DFT results

Calculations on the (010) surface of Cs2BaCd2O4 (space group C2/m) (5.9 Å film) with rVV10 (remark: doubtful: it includes the strain energy of another functional's geometry) yield a surface energy of 0.6 J/m². With PBEsol, we obtain for a (0001) slab of Ni₂AuSn₂Sb₂ (nickel gold tin antimonide) (space group No. 166) (8.8 Å thick film) a surface energy of 0.7 J/m². Calculations on a (11-20) slab of BiInF₆ (bismuth indium fluoride) (space group No. 148) (11.7 Å thick film) with BEEF-vdW (remark: doubtful: it includes the strain energy of another functional's geometry) yield a surface energy of 0.5 J/m². Calculations on a (100) slab of intermetallic Sc₂Ru₃In (space group No. 65) (6.6 Å thick film) with r2SCAN+D3(BJ)-ATM yield a surface energy of 2.2 J/m². With HSE06, we obtain for a (110) slab of intermetallic YSc₄ (space group No. 139) (7.0 Å thick film) (remark: doubtful: it includes the strain energy of another functional's geometry) a surface energy of 1.1 J/m². Calculations on a (010) slab of GeSiCSn (space group No. 25) (16.9 Å thick film) with HSE12s (remark: doubtful: it includes the strain energy of another functional's geometry) yield a surface energy of 1.2 J/m². Calculations on the (110) surface of Ca2BiF (space group P21/c) (10.6 Å film) with PBEsol yield a surface energy of 0.6 J/m². With HISS, we obtain for a (10-11) slab of MgNi₆Ge₆ (magnesium nickel germanide) (space group No. 191) (3.8 Å thick film) (remark: doubtful: it includes the strain energy of another functional's geometry) a surface energy of 1.3 J/m². With r2SCAN, we obtain for a (110) slab of intermetallic VNi₂Al₃ (space group No. 123) (5.9 Å thick film) (remark: doubtful) a surface energy of 1.8 J/m². With PBEsol, we obtain for a (100) slab of ErMn₂Si₂ (erbium manganese silicide) (space group No. 139) (7.7 Å thick film) a surface energy of 2.1 J/m². Calculations on a (110) slab of Ta₃MoSi₂ (tantalum molybdenum silicide) (space group No. 42) (8.7 Å thick film) with rev-vdW-DF2 (remark: doubtful: it includes the strain energy of another functional's geometry) yield a surface energy of 2.7 J/m². With r2SCAN, we obtain for a (110) slab of intermetallic HfRhCoGa (space group No. 216) (4.3 Å thick film) (remark: doubtful: it includes the strain energy of another functional's geometry) a surface energy of 1.9 J/m². Calculations on a (11-20) slab of IrB₃ (iridium boride) (space group No. 194) (7.3 Å thick film) with r2SCAN+SOC (remark: doubtful: it includes the strain energy of another functional's geometry) yield a surface energy of 2.0 J/m². With vdW-DF-cx, we obtain for a (010) slab of Ag₄SiSe₄ (space group No. 8) (8.8 Å thick film) (remark: doubtful: it includes the strain energy of another functional's geometry) a surface energy of 0.4 J/m². With SevenNet-l3i5 (machine-learned potential), we obtain for a (010) slab of SnPb₄Se₂Te₃ (space group No. 12) (6.7 Å thick film) a surface energy of 0.4 J/m². Calculations on the (100) surface of HfNi7As2 (space group I4/mmm) (3.7 Å film) with PET-OMAD-S (machine-learned potential) yield a surface energy of 1.8 J/m². Calculations on the (10-10) surface of V5Cr (space group P63/mmc) (8.5 Å film) with HSE12s (remark: doubtful: it includes the strain energy of another functional's geometry) yield a surface energy of 2.9 J/m². With LDA, we obtain for a (100) slab of Al₂GaPSb₂ (space group No. 44) (8.4 Å thick film) (remark: doubtful: it includes the strain energy of another functional's geometry) a surface energy of 0.7 J/m². With r2SCAN, we obtain for a (010) slab of intermetallic Pt₃Cu₂In (space group No. 65) (6.0 Å thick film) a surface energy of 1.5 J/m². Calculations on the (100) surface of AuCu2Zn (space group I4/mmm) (7.5 Å film) with HSE06 (remark: doubtful: it includes the strain energy of another functional's geometry) yield a surface energy of 1.2 J/m². Calculations on a (110) slab of intermetallic V₂CrCo (space group No. 123) (8.1 Å thick film) with r2SCAN (remark: doubtful) yield a surface energy of 2.8 J/m². Calculations on a (010) slab of ZnTe (zinc telluride) (space group No. 59) (19.8 Å thick film) with PBEsol+D3(BJ) (remark: doubtful: it includes the strain energy of another functional's geometry) yield a surface energy of 0.4 J/m². In experiments on ZnTe (F-43m), the surface energy is 0.56 J/m² ((110) face, fracture energy, fracture experiments). With r2SCAN, we obtain for the (10-10) surface of MgCd2Zn3S6 (space group P31m) (5.9 Å film) a surface energy of 0.5 J/m². With HSE06, we obtain for the (110) surface of Hf2NbCN2 (space group I4mm) (9.0 Å film) (remark: doubtful: it includes the strain energy of another functional's geometry) a surface energy of 1.6 J/m². Calculations on a (110) slab of intermetallic Y₄AgIn (space group No. 123) (5.0 Å thick film) with r2SCAN yield a surface energy of 1.0 J/m². With r2SCAN+D3(BJ), we obtain for a (10-10) slab of MgCdZnSe₃ (magnesium cadmium zinc selenide) (space group No. 186) (10.8 Å thick film) a surface energy of 0.5 J/m². With TM, we obtain for a (110) slab of BeZnTe₂ (beryllium zinc telluride) (space group No. 122) (10.3 Å thick film) (remark: doubtful: it includes the strain energy of another functional's geometry) a surface energy of 0.4 J/m². Calculations on a (101) slab of intermetallic Fe₂Co₂Pd (space group No. 139) (10.9 Å thick film) with r2SCAN yield a surface energy of 2.3 J/m². Calculations on the (100) surface of KCO2H (space group Cmcm) (8.8 Å film) with SCAN (remark: doubtful: it includes the strain energy of another functional's geometry) yield a surface energy of 0.3 J/m². With MS1, we obtain for a (100) slab of Sc₂MoSi₂ (scandium molybdenum silicide) (space group No. 127) (13.3 Å thick film) (remark: doubtful: it includes the strain energy of another functional's geometry) a surface energy of 2.3 J/m². Calculations on a (010) slab of InGa₃AlP₅ (indium gallium aluminum phosphide) (space group No. 8) (7.8 Å thick film) with r2SCAN yield a surface energy of 0.9 J/m². With PBEsol, we obtain for a (010) slab of intermetallic RuNi₅Al₆ (space group No. 65) (6.1 Å thick film) a surface energy of 1.9 J/m².